r²SCAN+rVV10 gives cation-deficient wurtzite Al$_{0.75}$Sc$_{0.25}$N with 2.08% of cation sites vacant to compensate O on 6.25% of anion sites ((0001) film at 0% biaxial strain, one quasi-random Al35Sc12N45O3 cell, uniform polarization reversal through the layered hexagonal structure) a transition-state volume per cation of 20.05 Å³, a transition-state c/a ratio of 1.385 and a theoretical bandgap (at the transition state) of 2.26 eV.
HISS predicts that trivalent Si center back-bonded to two Si atoms and one O atom near the Si(001)/HfO$_{2}$ interface (0.4 Å into the Si from interface 1, the upper (001) face of Si against HfO2, total charge 0, reaction: Si-F + H2O → Si-OH + HF) (remark: one path at one site in one model; an end point may not be fully relaxed; not checked against measurements) has an initial state (IS) energy with the noninteracting neutral passivated defect and H$_{2}$O gas molecule as the reference of -0.01 eV and a ΔE of the final state (reference: passivated site alone at q = 0 and free H$_{2}$O) of 0.77 eV.
HSE06 on r²SCAN geometries predicts that an In atom (bonded to 6 O; 3.28 Å from the defect) at an O vacancy with one H 2.3 Å away (charge -1; as H on metal; the missing O was bonded to 3 In and 1 Ga; the metals nearest to the vacant site are Ga at 1.8 Å, In at 2.1 Å, In at 2.3 Å, In at 2.7 Å and Zn at 3.0 Å) in amorphous In-Ga-Zn oxide (In:Ga:Zn = 3:1:2) (remark: such values missed their lab check, which had only other elements; a learned potential made the glass; the structure isn't a minimum in HSE06; it may ionize in a larger cell; metals trap two of the electrons, and in HSE06 such forms are almost never as stable as charge +1) has a ¹¹⁵In NQCC (C_Q) of -273 MHz.
LAK on r²SCAN geometries gives an O atom (bonded to 1 Ga and 3 Zn; 3.57 Å from the defect) at an O vacancy holding one H (charge -1; as H on metal; the missing O was bonded to 2 Ga and 1 Zn; nearest metals Ga at 1.6 Å, Zn at 2.0 Å, Ga at 2.9 Å, Zn at 3.0 Å and Zn at 3.3 Å) in amorphous gallium-zinc oxide (1:5 Ga:Zn) (remark: such values missed their lab check; a learned potential made the glass; metals trap two of the electrons, and in HSE06 such forms are almost never as stable as charge +1) a NQCC C_Q for ¹⁷O of -2.66 MHz.